{"formula": "C_i near the SiO₂/4H-SiC(11̄00) interface", "case": "defect bonded to 1 C and 3 Si at q = +2 and to 1 C and 2 Si at q = -2, located in amorphous SiO₂ 1.0 Å from interface 2", "xc": "DFT-r2SCAN", "remark": "one site in one model; one charge is only metastable; includes a wider rearrangement of the stack; the defect moves or rebonds away from this site; not converged with the cell's size; the same calculation in HSE06 missed its lab check", "E(+1/0) − E_V in terms of the 4H-SiC valence band edge [eV]": -0.31, "E(0/-1) − E_V in terms of the 4H-SiC valence band edge [eV]": 3.47}